{"formula": "Cd3ZnTe4", "sg": "R3m", "xc": "HSE", "volume per atom [Å3/atom]": 33.8}
{"formula": "C18H24N2O4", "sg": "P-1", "xc": "HSE06+D3", "theoretical lowest direct band-gap energy E_dir [eV]": 1.703, "reciprocal of the direction-averaged inverse hole effective mass [m_e]": 1.514}